DFT results

DD-r2SCAN run on β-Si3N4, Pd on the Si site, μ_tot(q = 0) = 2 μB, μ_tot(q = -1) = 3 μB (remark: the spin is unsure; such values missed their lab check) finished: Eem for electron capture at q = 0 (vertical, if radiative) = 4.43 eV, E_opt (vertical), electron photoionization to the conduction band from charge -1 = 5.87 eV, vertical emission energy for radiative hole capture at charge state -1 = 1.08 eV, vertical photoionization energy for hole emission from charge state 0 = 2.52 eV
HSE06 run on monoclinic HfO2, Ti on the Hf site, μ_tot(q = 0) = 0 μB, μ_tot(q = -1) = 1 μB (remark: such energies were too low in their lab check) finished: Eem for electron capture at q = 0 (vertical, if radiative) = 0.94 eV, E_opt (vertical), electron photoionization to the conduction band from charge -1 = 2.99 eV
HISS run on alpha-quartz SiO2, Mg–H complex (Mg_Si–H_i), μ_tot(q = +1) = 0 μB, μ_tot(q = 0) = 1 μB, q = 0 in a metastable atomic configuration (remark: it has rearranged away from the named sites; a lower electronic state was found; such values missed their lab check) finished: Eem for electron capture at q = +1 (vertical, if radiative) = 1.16 eV, vertical photoionization energy for hole emission from charge state +1 = 7.81 eV
HSE06 run on 4H-SiC, Cl–vacancy complex (Cl_C–V_C), h-site C next to h-site C, N↑ − N↓ equivalent to 1 μB with defect charge +2 and 0 μB with defect charge +1, not the ground-state form but a metastable one at charge +2 (remark: such energies were too low in their lab check) finished: Eem for electron capture at q = +2 (vertical, if radiative) = 1.31 eV, E_opt (vertical), electron photoionization to the conduction band from charge +1 = 2.31 eV, vertical emission energy for radiative hole capture at charge state +1 = 0.83 eV, vertical photoionization energy for hole emission from charge state +2 = 1.83 eV
r2SCAN run on c-Si, Os interstitial, μ_tot(q = +1) = 1 μB, μ_tot(q = 0) = 2 μB (remark: such energies were too low in their lab check) finished: Eem for electron capture at q = +1 (vertical, if radiative) = 0.62 eV, E_opt (vertical), electron photoionization to the conduction band from charge 0 = 0.66 eV, vertical emission energy for radiative hole capture at charge state 0 = 0.11 eV, vertical photoionization energy for hole emission from charge state +1 = 0.15 eV
HSE06 run on α-GaN, W interstitial, μ_tot(q = +3) = 1 μB, μ_tot(q = +2) = 2 μB, q = +2 in a metastable atomic configuration (remark: such energies were too low in their lab check) finished: Eem for electron capture at q = +3 (vertical, if radiative) = 0.54 eV, E_opt (vertical), electron photoionization to the conduction band from charge +2 = 1.84 eV, vertical emission energy for radiative hole capture at charge state +2 = 1.38 eV, vertical photoionization energy for hole emission from charge state +3 = 2.68 eV